{"formula": "baddeleyite-type HfO2", "case": "magnesium replacing hafnium neighboring magnesium replacing hafnium, in its lowest form at each charge", "xc": "hybrid DFT (HSE06)", "remark": "not checked against measurements", "relaxation volume for q = -2, EF at the VBM [Å3]": -0.2, "relaxation volume in charge state -2 with the Fermi level at the conduction band minimum [Å3]": -0.3, "strain derivative of the defect formation energy, dE_f/dε, for biaxial tension in the (001) plane, q = -2, EF at the VBM [meV/%]": -46, "dE^f/dε under [100] uniaxial tension, charge state -2, EF = EV [meV/%]": -94}
{"formula": "alpha-GaN", "case": "iron replacing gallium neighboring lithium in an interstitial position, in its lowest form at each charge", "xc": "DFT (r2SCAN)", "remark": "not checked against measurements", "relaxation volume for q = +1, EF at the VBM [Å3]": 6.2, "relaxation volume in charge state +1 with the Fermi level at the conduction band minimum [Å3]": 11.9, "strain derivative of the defect formation energy, dE_f/dε, for biaxial tension in the (001) plane, q = +1, EF at the VBM [meV/%]": -154, "strain sensitivity of the defect formation energy under [100] uniaxial tensile stress, signed minimum over orientations (q = +1, Fermi level at VBM) [meV/%]": -53, "max ∂E_form/∂ε for [100] uniaxial stress, tension positive, maximum taken over orientations, charge state q = +1, εF = VBM [meV/%]": -50}
{"formula": "α-Al2O3", "case": "yttrium replacing aluminum neighboring yttrium replacing aluminum, in its lowest form at each charge", "xc": "DFT (r2SCAN)", "remark": "not checked against measurements", "relaxation volume ΔV_rel of the 0 charge state [Å3]": 25.6, "slope of the defect formation energy versus biaxial strain in the (001) plane (tensile positive) for charge state 0 [meV/%]": -870, "rate of change of the formation energy with uniaxial-stress tensile strain along [100], q = 0, lowest value over orientations [meV/%]": -321, "dE_f/dε for uniaxial stress ∥ [100] (ε > 0 in tension, q = 0, max. over orientations) [meV/%]": -300}
{"formula": "rutile SnO2", "sg": "#136", "case": "rhodium replacing tin, in its lowest form at each charge", "xc": "DD-r²SCAN", "remark": "not checked against measurements", "relaxation volume ΔV_rel of the 0 charge state [Å3]": -4.7}